Simulation summary

crystal & case & functional & remark & ¹⁷⁷Hf Fermi contact hyperfine interaction [MHz] & dipolar ¹⁷⁷Hf hyperfine coupling constant T (A∥ = a$_{iso}$ + 2T) [MHz] \\
\hline
monoclinic HfO$_2$ & hafnium–oxygen divacancy, charge -1, spin 1/2, on the O site with 3 Hf at a mean 2.08 Å, about C1 symmetry, nucleus: Hf with 7 O at 2.05 to 2.23 Å, 2.19 Å from the atom with the most spin & r²SCAN on HSE06 geometries & this charge is never the stable one; the isotropic part lacks core polarization & -19.7 & -0.18 \\